Relaxed structures from a DFT study of a regular Si-Si bond near the interface of SiO2 on Si0.5Ge0.5(001) strained to Si

They can include metastable forms and reference structures, such as a clean host or a free molecule. Learned potentials proposed many of the starting structures, and made any amorphous part.

A reaction's end (ClGe44H7O69Si89), relaxed in HSE06:
210
Lattice="10.8886 0 0 0 10.8886 0 0.5626 0.159 30.5215" pbc="T T T"
O 2.891 8.172 0.144
O 8.392 2.689 0.269
Si 4.427 4.164 0.628
Si 1.72 7.099 0.591
Si 3.958 9.334 0.633
Si 1.341 1.242 0.697
Si 7.304 1.555 0.764
Si 7.533 7.361 0.776
Si 9.17 9.114 0.755
Si 9.457 3.801 0.86
Si 2.834 5.416 1.864
Ge 5.65 8.248 1.942
Ge 5.742 2.813 2.048
Si 8.332 5.513 2.017
Ge 0.169 8.245 1.969
Si 2.828 10.886 2.003
Si 8.306 10.837 2.111
Ge 0.14 2.651 2.163
Ge 4.231 6.788 3.3
Ge 4.237 1.404 3.353
Si 1.566 4.104 3.384
Ge 9.741 6.812 3.432
Si 1.518 9.569 3.432
Ge 9.646 1.291 3.543
Si 7.039 4.177 3.475
Si 6.91 9.573 3.479
Si 2.91 8.2 4.737
Si 2.918 2.792 4.779
Si 8.353 2.79 4.844
Ge 0.209 5.418 4.842
Ge 5.58 5.462 4.822
Si 8.339 8.22 4.788
Ge 5.563 0.034 4.86
Ge 0.174 10.843 4.909
Ge 1.576 1.413 6.209
Ge 6.999 1.418 6.234
Si 4.222 4.113 6.223
Si 9.695 4.095 6.242
Ge 1.605 6.841 6.205
Ge 7.003 6.849 6.208
Si 4.189 9.536 6.207
Si 9.648 9.526 6.25
Ge 0.194 2.78 7.649
Ge 5.624 2.81 7.631
Si 8.335 5.438 7.598
Si 2.908 5.452 7.63
Ge 0.193 8.222 7.611
Ge 5.614 8.242 7.62
Si 2.872 10.884 7.602
Si 8.334 10.897 7.627
Ge 4.209 1.399 8.975
Ge 9.672 1.388 9.05
Si 1.58 4.124 9.036
Si 7.022 4.126 9.039
Ge 4.244 6.837 9.05
Ge 9.673 6.836 8.979
Si 1.564 9.559 9.032
Si 6.997 9.577 9.028
Si 2.931 2.788 10.414
Ge 11.072 5.483 10.385
Si 2.912 8.247 10.446
Si 8.33 8.199 10.386
Ge 5.592 10.93 10.384
Ge 11.074 10.88 10.445
Si 8.338 2.792 10.454
Ge 5.649 5.448 10.458
Ge 1.627 1.386 11.816
Ge 6.918 1.429 11.835
Si 4.256 4.11 11.849
Si 9.688 4.19 11.786
Ge 1.578 6.829 11.833
Si 9.642 9.524 11.779
Si 4.27 9.601 11.825
Ge 7.037 6.84 11.875
Ge 0.254 2.888 13.086
Si 8.24 10.831 13.11
Si 2.965 5.469 13.236
Ge 11.02 8.202 13.195
Ge 5.648 8.278 13.237
Si 8.375 5.445 13.291
Si 2.983 10.922 13.265
Ge 5.588 2.822 13.356
Ge 9.592 1.484 14.214
Si 1.591 9.518 14.507
Si 1.65 4.096 14.586
Si 7.033 4.153 14.746
Ge 9.706 6.833 14.723
Ge 4.271 6.909 14.664
Si 7.043 9.542 14.699
Ge 4.249 1.392 14.834
Si 10.961 0.082 15.41
Si 8.406 2.629 15.92
H 9.855 10.119 15.936
Ge 11.179 5.408 15.986
Ge 5.802 5.699 16.129
Si 2.781 8.197 16.053
Si 3.002 2.969 16.184
Si 8.342 8.183 16.163
Ge 5.713 10.851 16.179
O 0.737 1.095 16.477
Si 10.018 3.742 17.159
Si 4.199 4.57 17.345
Si 7.438 1.073 17.437
Si 1.768 6.54 17.447
Si 4.091 9.573 17.388
O 2.234 2.618 17.636
Si 0.678 2.138 17.705
Ge 7.008 7.056 17.828
Si 9.395 9.457 17.784
O 3.038 5.604 17.918
Cl 0.584 9.682 17.93
O 8.547 10.849 17.999
H 3.264 10.593 18.095
H 9.449 4.24 18.407
O 5.005 3.869 18.577
O 6.844 1.927 18.694
O 0.895 6.959 18.763
Si 5.404 8.468 18.943
O 11.149 1.441 19.095
O 9.379 8.467 19.103
Si 6.267 3.274 19.382
O 7.478 4.333 19.541
Si 10.493 7.377 19.652
Si 7.983 5.857 19.763
O 9.607 6.028 19.803
O 5.963 9.765 19.803
O 4.771 7.453 20.075
Si 10.853 1.227 20.657
O 5.73 2.954 20.849
O 9.261 1.11 20.997
O 11.061 8.014 21.026
O 0.627 10.702 21.135
O 4.586 0.67 21.347
O 7.593 6.303 21.279
Si 5.615 10.32 21.291
O 0.565 2.514 21.388
O 3.169 2.852 21.578
Si 4.527 7.591 21.676
Si 4.633 2.231 21.77
Si 10.912 9.388 21.873
O 6.998 10.824 21.933
O 1.536 4.888 21.977
O 2.993 7.185 21.969
Si 8.564 0.185 22.141
O 4.893 9.113 22.097
O 9.334 9.652 22.141
Si 1.726 3.274 22.188
O 5.443 6.619 22.573
Si 6.944 6.062 22.737
Si 2.279 6.03 22.845
O 6.936 4.493 23.145
O 5.172 2.457 23.28
O 0.783 9.193 23.281
O 8.756 0.908 23.566
O 1.536 2.799 23.713
O 3.423 5.222 23.651
O 1.305 6.703 23.933
O 7.669 6.903 23.914
Si 6.165 3.433 24.105
H 1.987 3.257 24.426
Si 0.639 8.081 24.443
O 9.983 7.778 24.716
O 7.191 2.512 24.938
Si 8.11 1.185 25.009
O 5.304 4.297 25.168
Si 3.914 5.103 25.17
Si 8.582 7.204 25.213
O 7.226 10.779 25.452
O 4.087 6.559 25.826
O 1.321 8.616 25.786
O 2.737 4.224 25.86
O 9.338 1.466 26.021
O 8.789 5.81 26.024
O 7.951 8.333 26.197
O 5.446 8.836 26.229
H 2.822 10.583 26.321
Si 6.898 9.539 26.445
O 0.788 2.679 26.717
Si 4.554 7.66 26.915
Si 2.138 9.43 26.916
Si 10.172 2.238 27.159
Si 2.061 3.56 27.162
O 9.387 3.618 27.512
Si 9.016 5.2 27.503
O 3.243 8.388 27.526
O 3.176 2.627 27.856
O 5.348 4.17 27.928
O 6.936 10.168 27.944
O 5.419 6.849 28.028
O 1.112 9.966 28.05
O 1.667 4.763 28.149
O 10.236 6.041 28.192
O 5.436 1.475 28.263
O 7.643 5.4 28.326
O 10.345 1.172 28.373
Si 4.626 2.844 28.529
Si 6.061 5.474 28.598
Si 6.197 0.247 29.007
Si 0.617 5.553 29.078
Si 11.041 10.767 29.071
O 9.947 9.743 29.697
O 1.439 6.746 29.792
O 5.126 10.247 29.835
H 7.807 7.277 29.868
O 7.284 0.928 29.98
O 4.466 3.159 30.11
H 2.507 2.285 30.227
O 10.92 4.518 30.153
O 5.799 5.404 30.202
O 0.977 0.351 30.372
